Computed values

compound & system & theory & remark & net Ir growth per cycle (100 °C) [atoms/nm²] & net Ir growth per cycle (200 °C) [atoms/nm²] & net Ir growth per cycle (300 °C) [atoms/nm²] \\
\hline
thermal ALD of Ir on Ir(111) from Ir(acac)(CO)2, then chd & doses: 10 Pa for 2 s then 100 Pa for 10 s, with 5 s purges, acac: acetylacetonate, chd: 1,3-cyclohexadiene & a mean-field microkinetic model on rev-vdW-DF2 (worse than guessing on published processes) & this model missed its lab check; the model has no sink for the precursor's carbon, so any that stays limits growth; no growth of Ir, with solid C favoured; that may be false, as this functional puts deposition too far uphill & 0.047 & 0.013 & 0.00 \\